First-principles data

Sn2ZrF8 (C2/m, No. 12), two-dimensional structure, layer count 1 / LDA / valence band maximum below the vacuum level 6.9 eV
NaAcTe2 (R-3m), (11-20) surface, 9.4 Å film / r2SCAN-L / valence band maximum below the vacuum level 4.5 eV
Ga2Al3P4As (Imm2), (010) surface, 7.8 Å film / HSE06 / valence band maximum below the vacuum level 6.0 eV
CdInSbS (R3m), (11-20) surface, 6.6 Å film / TM / valence band maximum below the vacuum level 5.2 eV
LaYO2Te (I4mm, No. 107), (100) slab, thickness t = 8.0 Å / PBEsol / valence band maximum below the vacuum level 2.8 eV
ZrHgS2 (R-3m), (11-20) surface, 3.6 Å film / r2SCAN / valence band maximum below the vacuum level 5.6 eV
Rb2NaIrBr6 (P-3m1, No. 164), (10-10) slab, thickness t = 6.4 Å / vdW-DF / valence band maximum below the vacuum level 4.6 eV
Sn2SSe3 (P-1), sheet, 2 layers / SCAN+rVV10 / valence band maximum below the vacuum level 6.4 eV
K2MgH4 (I4/mmm, No. 139), (001) slab, thickness t = 6.7 Å / r2SCAN / valence band maximum below the vacuum level 3.7 eV
ordered In0.5Ga0.5Sb (I-42d, No. 122), (110) slab, thickness t = 6.7 Å / HSE06 / valence band maximum below the vacuum level 5.0 eV
CrAsTe (P2_13, No. 198), (001) slab, thickness t = 12.5 Å / HISS / valence band maximum below the vacuum level 5.5 eV
Cs2HgClBr3 (Immm), (100) surface, 10.9 Å film / PBEsol / valence band maximum below the vacuum level 5.4 eV
Sn3PtS8 (P2/m, No. 10), two-dimensional structure, 2 layers thick / r2SCAN+D3(BJ) / valence band maximum below the vacuum level 6.7 eV
GeSi5 (Pmn2_1, No. 31), (010) slab, 11.6 Å thick hydrogen-passivated film / r2SCAN / valence band maximum below the vacuum level 4.8 eV
CdI2-type silicon(IV) sulfide, two-dimensional structure, 3 layers thick / rMS-RPBEl / valence band maximum below the vacuum level 6.4 eV
InSbSe3, neutral Sb-on-In antisite defect in a sheet, 35 atoms per supercell / TM (remark: doubtful) / valence band maximum below the vacuum level 5.4 eV